DFT results

Within PBEsol ΔSCF on r2SCAN+rVV10 geometries, a surface Ta atom (bonded to 4 N, and to Cl of the adsorbate; 0.7 Å below the adsorbate-free surface's top heavy atom) beside reacted SiCl2 (split into ClSi (on N and Ta) and Cl (on Ta)) on clean, distorted cubic TaN(100) surface (surface coverage 0.65 nm⁻²) (remark: its lab check passed, but had no case like this; the thin slab distorts; the surface is metastable, as it has a lower form; includes a rearrangement of the slab; the slab is probably too thin, so it may be 0.4 eV off; its calibration, in a metal, may not carry over; other products may be lower) is found to have a core-level Ta 4f7/2 binding energy (from the Fermi level, calibrated to one measured line) of 23.23 eV.

An H atom (neighbours In at 1.76 Å (which has 3 O), In at 2.37 Å (4 O); nearest O at 2.40 and 2.79 Å) at an O vacancy holding one H (charge 0; as H on metal; the missing O was bonded to 3 In; nearest metals In at 2.2 Å, In at 2.3 Å, In at 2.4 Å, Zn at 3.2 Å and In at 3.7 Å) in amorphous InGaZnO4 of low density (4.75 g/cm³) was studied in LAK on r2SCAN geometries (remark: not checked against measurements; a learned potential made the glass; it may ionize in a larger cell; this form is never the stable one in HSE06), where its isotropic ¹H hyperfine coupling equals 15.8 MHz, its principal ¹H hyperfine value (smallest in size) equals 13.8 MHz, its principal ¹H hyperfine value (middle in size) equals 15.0 MHz and its principal ¹H hyperfine value (largest in size) equals 18.7 MHz.

An O atom (bonded to 3 In; 3.81 Å from the defect) at an O vacancy with one H 4.1 Å away (charge +1; as H on metal; the missing O was bonded to 4 In; the metals nearest to the vacant site are In at 2.2 Å, In at 2.3 Å, In at 2.5 Å, In at 2.7 Å and Zn at 2.9 Å) in amorphous indium zinc oxide with an atomic In:Zn ratio of 5:1 was studied in r2SCAN meta-GGA (remark: not checked against measurements; a learned potential made the glass; without the cell's charged background, about 0.2 eV higher per unit of positive charge; with the core hole its sign may differ), where its initial-state O 1s binding-energy shift (relative to its element's mean in the defect-free film) equals 0.05 eV and its initial-state O 1s binding-energy shift (relative to the same atom without the defect) equals 0.06 eV.

Within r2SCAN on HSE06 geometries, a nickel substitutional on boron in c-BN (charge 0, spin 3/2, about Td symmetry, nucleus: N with 4 B at 1.55 to 1.57 Å, 3.97 Å from the atom with the most spin, mean of 12 alike) is found to have a quadrupole coupling eQVzz/h of ¹⁴N of -0.24 MHz and a net spin on the atom (in its Voronoi cell) of 0.018 electrons.

Within r2SCAN+rVV10, the band of the skeletal bend at CH bonded to two C and two W (mixed with the skeletal bend at C bonded to two C, N and two W; one mode per cell) at the reacting site after the step aniline → NHPh* + H* (aniline dissociates at a bond to H) on pristine W(110) (1.1 nm² per periodic cell) (remark: not checked against measurements; the product may have lower forms) is found to have an infrared intensity (per cell, field normal to the surface) of 0.0 km/mol.

The reaction B-O + HBr → B-Br + H-O of one molecule with one B-O bond in B/P co-doped amorphous silica (3 B and 2 P per 14 Si, Si$_{28}$B$_{6}$P$_{4}$O$_{75}$ supercell) (at one 1.38 Å bond of the attacked BO3 unit, selected for low transition-state energy, the leaving O bridging 1 B and 1 Si at an angle of 127°) was studied in PBE0-D3(BJ) on r2SCAN+rVV10 geometries (remark: not checked against measurements; the glass is a bond-switching model), where its energy of the molecule beside the bond before it reacts (relative to the free gas and the empty glass) equals -0.53 eV.

Within r2SCAN+rVV10, the etch step (*O)2SiF(OH) + HF(g) + HF(g) → (*O)2SiF2 + HF(g) + H2O(g) (HF replacing OH, with a second HF as the proton's relay) on OH-terminated α-quartz SiO$_{2}$(0001) (geminal silanols, 9.7 OH/nm²) (A$_{cell}$ = 1.44 nm²) is found to have a highest occupied level of the slab (before the step, relative to vacuum) of -8.19 eV, a lowest unoccupied level of the slab (before the step, relative to vacuum) of -1.93 eV, a highest occupied level of the slab (after the step, with any gaseous product gone, relative to vacuum) of -8.17 eV and a lowest unoccupied level of the slab (after the step, with any gaseous product gone, relative to vacuum) of -1.95 eV.

An atomic Cl adsorbate on the (110)-oriented surface of NiAl [#221] (Cl at the terrace centre of unreconstructed vicinal (5 4 -1) (terraces 10.5 Å, step line [1-11]), one Cl every 9.9 Å of step, coordination 1 Ni + 2 Al, all of the terrace) was studied in r2SCAN+rVV10 on rescaled PBEsol geometries (remark: not checked against measurements), where its energy relative to its best terrace site equals 0.06 eV.

substitutional Li on the W site in amorphous W$_{39}$Si$_{23}$N$_{38}$ (unweighted average over sites) was studied in PBEsol on r2SCAN geometries (remark: not checked against measurements; a learned potential made the glass; some hops differ from the host atom's; sites were chosen for an easy hop of the host's atom), where its binding energy to a neighbouring W vacancy (positive if they attract) equals -0.18 eV and its activation energy of the vacancy hop relative to W's own (barrier difference less binding) equals -1.18 eV.

Si-site Ti at the commensurate WSi$_{2}$(110)/TaN(0001) heterointerface, with tetragonal WSi$_{2}$ and Ta-terminated TaN of WC type (solute coverage 1 atom per 0.71 nm², 4:9 coincidence cell, 0.2° rotation, TaN strained 3.1% and 2.3%) was studied in RPBE (remark: the same calculation in r2SCAN missed its lab check; an idealized interface, with no sites tried inside the TaN; the conductor would break within itself first), where its Rice-Wang change in the work of separation per solute atom (negative if embrittling) (solute on the WSi2 fracture surface) equals -0.54 eV.

Within DD-PBE0 on HSE06 geometries, an indium substitutional on gallium neighboring a manganese substitutional on gallium in GaN (+2 charge state, S = 1, near-C1 symmetry) is found to have a net spin on all the Ga atoms of 0.10 electrons, a net spin on all the In atoms of 0.01 electrons, a net spin on all the Mn atoms of 2.08 electrons and a net spin on all the N atoms of -0.18 electrons.

Within ωB97M-V//ωB97X-D3(BJ), the bimolecular gas-phase abstraction step Br + Ga(CH$_{3}$)$_{3}$ → Ga(CH$_{2}$)(CH$_{3}$)$_{2}$ + HBr is found to have a Eckart tunneling factor at the highest transition state (100 °C) of 1, a Eckart tunneling factor at the highest transition state (200 °C) of 1, a Eckart tunneling factor at the highest transition state (300 °C) of 1 and a Eckart tunneling factor at the highest transition state (400 °C) of 1.

Pd diffusion along the coincidence interface of Ir(111) with Ti-terminated TiN(111) (matched at 16:13 surface cells, rotated by 13.9°, TiN strained by 0.8% and 0.8%) was studied in r2SCAN meta-GGA (remark: this method missed its lab check; an idealized interface; metastable, as the host can rebuild around the defect), where its segregation energy from its most stable site in bulk Ir (negative if bound) equals -0.25 eV.

Within RPBE//rev-vdW-DF2, adsorbed Ru(CO) on Ru(10-15) with preadsorbed O at 11.8 atoms/nm² (slab cell with a surface area of 1.35 nm²) (remark: the same calculation in rev-vdW-DF2 missed its lab check on clean surfaces; the layer rearranges into a higher form than its reference, and a lower one may exist; the search may have missed a lower arrangement of the layer) is found to have a formation energy (against Ru(s), CH4(g), H2O(g) and H2(g)) of 1.93 eV and a change in adsorption energy from the clean surface (positive if weaker) of 0.53 eV.

α-Ga2O3 (R-3c) with Mo on 3.12% of the Ga sites (1.3×10²¹ cm⁻³) (periodic array of neutral dopants, at the undoped r2SCAN lattice, no spin-orbit coupling) was studied in r2SCAN meta-GGA (remark: not checked against measurements), where its dopant scattering potential for electrons (rms matrix element times cell volume, between states 0.70 Å⁻¹ apart and 1.31 eV from the band edge) equals 43 eV Å³.

a freestanding (101)-oriented HfO$_{2}$ thin film 8 cation layers thick, cut from the ferroelectric orthorhombic Pca2_1 phase (polar axis ∥ c, double-sided HCl adsorption at 3 per 36 Å² per face) was studied in r2SCAN+rVV10 (remark: not checked against measurements; it may have no barrier to the lower form; only metastable), where its spacing between cation layers 1 and 2 (counted from the polarization's positive face) equals 1.871 Å, its spacing between cation layers 2 and 3 (counted from the polarization's positive face) equals 2.117 Å, its spacing between cation layers 3 and 4 (counted from the polarization's positive face) equals 1.675 Å, its spacing between cation layers 4 and 5 (counted from the polarization's positive face) equals 1.865 Å, its spacing between cation layers 5 and 6 (counted from the polarization's positive face) equals 1.837 Å and its spacing between cation layers 6 and 7 (counted from the polarization's positive face) equals 1.839 Å.

perovskite CaTiO$_{3}$ with 1 La and 1 Na both substituting for Ca per 8 formula units (cell relaxed to zero stress, most favorable configuration found, in space group Pm) was studied in DFT (PBEsol) (remark: not checked against measurements), where its lowest zone-center optical phonon (40-atom cell, no LO-TO splitting) equals 64 cm-1 and its highest zone-center optical phonon (40-atom cell, no LO-TO splitting) equals 804 cm-1.

The reaction 1/2 S2(g) → S(surface) on initially bare CoSi2(111), ending in a Si-Co-Si trilayer, after adsorbing 12.8 S per nm² (1.10 nm² cell) was studied in rev-vdW-DF2//r2SCAN+rVV10 (remark: not checked against measurements; a rebuilt layer, which a real surface needn't reach), where its mean reaction energy (from zero up to this coverage) equals -1.66 eV and its mean reaction energy (from 8.2 per nm² up to this coverage) equals -1.09 eV.

An O atom (bonded to 1 In, 2 Ga and 1 Zn; 3.29 Å from the defect) at an O vacancy holding one H (charge +1; as H on metal; the missing O was bonded to 2 In, 1 Ga and 1 Zn; nearest metals Zn at 2.0 Å, In at 2.2 Å, In at 2.3 Å, Ga at 2.5 Å and In at 3.3 Å) in amorphous In-Ga-Zn-O (In:Ga:Zn = 1:2:1) was studied in HSE06 on r2SCAN geometries (remark: such values missed their lab check; a learned potential made the glass), where its quadrupole coupling C_Q of ¹⁷O equals -2.51 MHz.

Within r2SCAN on r2SCAN+rVV10 geometries, an m-ZrO$_{2}$ (-111) slab in vacuum (P21/c, 6 cation layers) (with 2 H2O taken up on each face, doped with 1 La for Zr and 1 interstitial H per 44 Å² cell, dopants in the outermost cation layer) (remark: the same calculation in r2SCAN+rVV10 missed its lab check) is found to have a segregation energy from the film's middle (negative if favorable) of -1.511 eV per La.

The etch step Cl2(g) → Cl (on a further Si) + Cl (on a further Si), with the surface's Si-Si and Si-Si parted, and Si-F formed (the first reaction of Cl2 near the Si-Si back bond of (*Si)SiF3; once the site has reacted with 2 F2) on fluorine-terminated silicon (111) with one Si-F bond per top-layer atom (A$_{cell}$ = 1.15 nm²) was studied in HSE06-D3(BJ)//r2SCAN+rVV10 (remark: not checked against measurements; an adsorbed atom starts beneath the surface), where its adsorption energy before reaction (negative if bound) equals -0.19 eV.

Within HISS + transition-state theory with a kT/h prefactor, a Si DB backed by three C atoms near the 4H-SiC(1-100)/SiO$_{2}$ interface (0.2 Å into the 4H-SiC from interface 1, total charge 0, reaction: Si• + HF → Si-F + H) (remark: one path at one site in one model; the released atom ends up bonded, not free; a higher saddle may be missing; the products have a lower arrangement; not checked against measurements) is found to have a log10 of the zero-point-corrected reverse rate per second (at 125 °C) of 2.2 and a log10 of the zero-point-corrected reverse rate per second (at 400 °C) of 6.8.

La migration by the vacancy mechanism in NbN [P-6m2] (on Nb's site, paired with a vacancy of Nb) was studied in RPBE on r2SCAN geometries (remark: not checked against measurements; activation energies built on it missed their lab check), where its migration barrier (within the (001) plane) equals 3.36 eV, its upper bound on the migration barrier (in all three dimensions) equals 3.56 eV and its top of the highest hop in which the guest moves (above the lowest guest-vacancy pair) equals 1.24 eV.

Within HSE06 hybrid DFT, a chromium substitutional on aluminum in rhombohedral perovskite LaAlO$_{3}$ (charge-state-specific ground-state geometry) (remark: rough, as the host's stress is far from linear; the supercell may bias an open shell's anisotropy; it may have changed its form; not checked against measurements) is found to have a change in formation energy at -2% biaxial strain in the (001) plane (charge +2, Fermi level at the valence band top) of 99 meV.